Calculated properties

three-layer MoS2/WS2/WS2 vdW heterostack with MoS2 at the bottom and stacking order AbA-CaC-AcA, stacking listed bottom to top, anions in uppercase, layers strained to a common in-plane lattice constant | r²SCAN+rVV10 (remark: not checked against measurements) | zone-center VBM energy with the top-side vacuum level set to zero: -5.419 eV | share of the VBM partial charge density in layer 1 from the bottom: 17 % | share of the VBM partial charge density in layer 2 from the bottom: 60 % | share of the VBM partial charge density in layer 3 from the bottom: 23 % | conduction band minimum at K relative to the top vacuum level: -4.308 eV | contribution of layer 1 from the bottom to the conduction band minimum: 100 %
an antiparallel bilayer of SnS2 in AbC AcB stacking, under a vertical pressure of 4 GPa, sites lettered from the bottom, anions in capitals | HSE06 on r²SCAN+rVV10 geometries (remark: not checked against measurements) | VBM energy at 0.41 of the way from Γ to K, with the vacuum level above the slab set to zero: -7.244 eV | share of the VBM partial charge density in layer 1 from the bottom: 50 % | share of the VBM partial charge density in layer 2 from the bottom: 50 % | CB edge position (M point) vs. top vacuum level: -5.004 eV | contribution of layer 1 from the bottom to the conduction band minimum: 32 % | contribution of layer 2 from the bottom to the conduction band minimum: 68 %